Calculated properties

A slab model of the (110) surface of Al<sub>4</sub>Co<sub>5</sub>Fe (approximately 8 Å thick, with Ga on the outermost Al sites) was studied in GGA-PBEsol, where its WF equals 4.96 eV.

The (11-20) facet of trigonal Sn<sub>2</sub>AgPd (space group P-3m1) (10.4 Å thick film) was studied in HSE06 hybrid DFT, where its WF equals 4.45 eV.

The (10-10) facet of trigonal Rh<sub>2</sub>RuZr<sub>3</sub> (space group P-3m1) (4.0 Å thick film) was studied in r2SCAN meta-GGA, where its WF equals 3.50 eV.

Within DFT-LDA, the (100) facet of tetragonal GaCoGe (space group P4/nmm) (5.9 Å thick film) is found to have a WF of 4.95 eV.

Within EV93, the (100) surface of Nd2Fe2O3Se2 (space group I4/mmm) (3.9 Å film) is found to have a WF of 4.02 eV.

Within r2SCAN meta-GGA, the (11-20) facet of rhombohedral TaZr<sub>3</sub>C<sub>2</sub>N<sub>2</sub> (space group R-3m) (8.0 Å thick film) is found to have a WF of 2.90 eV.

Ti-site Ta in a sheet of PtTiSe<sub>4</sub> (1 out of 6) was studied in vdW-DF3-opt1, where its WF equals 4.87 eV.

The (110) facet of tetragonal Ru<sub>5</sub>Hf<sub>4</sub>Y (space group P4/mmm) (6.9 Å thick film) was studied in HSE06 hybrid DFT, where its WF equals 4.23 eV.

The (10-10) surface of Mg3PtPd2Ga3 (space group P-62m) (6.0 Å film) was studied in GGA-PBEsol (remark: doubtful: the k-mesh, or the interpolation on it, may be too coarse), where its WF equals 3.97 eV.

A (110) film of YAg2In (about 10 Å thick) was studied in HSEsol, where its WF equals 3.88 eV.

Within HSEsol, the (11-20) facet of trigonal InAuSb (space group P3m1) (12.2 Å thick film) is found to have a WF of 4.55 eV.

The (101) facet of tetragonal Cu<sub>4</sub>Ni<sub>2</sub>Ca (space group I4/mmm) (3.8 Å thick film) was studied in vdW-DF-cx, where its WF equals 4.74 eV.

Within GGA-PBEsol, the (001) facet of tetragonal In<sub>2</sub>IrO<sub>6</sub> (space group P4<sub>2</sub>/mnm) (4.9 Å thick film) (remark: doubtful) is found to have a WF of 4.72 eV.

Within GGA-PBEsol, the (100) facet of orthorhombic ZnY<sub>3</sub>N (space group Cmcm) (5.3 Å thick film) is found to have a WF of 2.66 eV.

Within optPBE-vdW, the (100) facet of tetragonal gadolinium copper oxide (space group I4/mmm) (7.7 Å thick film) is found to have a WF of 4.95 eV.

Within SG4, the (001) facet of tetragonal InBa<sub>2</sub>O<sub>4</sub> (space group I4/mmm) (6.6 Å thick film) is found to have a WF of 3.83 eV.